Compound; Symmetry; Theory; Remark; Lowest zone-center optical phonon frequency (negative if imaginary) [cm⁻¹]
Pd3CuGa2; P4/mmm, #123; GGA-PBEsol; -; 67.15
Pt8Pd; I4/mmm; PET-MAD-S 1.6 (machine-learned potential); -; 91.75
Zn5Se2Te3; Imm2, #44; SevenNet-l3i5 (machine-learned potential); -; 41.40
Sc2GaAlN4; C2/m, #12; MACE-MPA-0 (machine-learned potential); -; 119.4
Cu2NiO3; Pmmn; MACE-MPA-0 (machine-learned potential); not the ground state; 78.73
Hf2ZrO; Pnna, #52; SevenNet-l3i5 (machine-learned potential); -; 46.63
GaAl4P2Sb3; Cm, #8; SevenNet-l3i5 (machine-learned potential); -; 60.06
LaNiCuSi2; P4/nmm; GGA-PBEsol; -; 101.5
MgPdAu6; I4/mmm, #139; GGA-PBEsol; -; 54.53
Mg5S4Se; I4/mmm, #139; LDA; -; 77.74
WAgCu; I4mm, #107; GGA-PBEsol; -; 109.4
Ir5ZnAl4; P4/mmm; GGA-PBEsol; -; 64.51
TiRu3Al2; Cmmm; PET-MAD-S 1.6 (machine-learned potential); -; 138.2
ZrTiNbN3; I4mm, #107; PET-OMat-S (machine-learned potential); -; 131.3
Ti2Nb2C3; C2/m, #12; PET-OMat-S (machine-learned potential); -; 192.3
Ag6ZnSn2; Immm, #71; GGA-PBEsol; -; 30.17